## Hg3MgSSeTe2 [Cm, no. 8]
r²SCAN results
ΔH_f: -0.49 eV per atom

## CdPt6Ti [P4/mmm, no. 123]
PET-OMat-S (machine-learned potential) results
ΔH_f: -0.58 eV per atom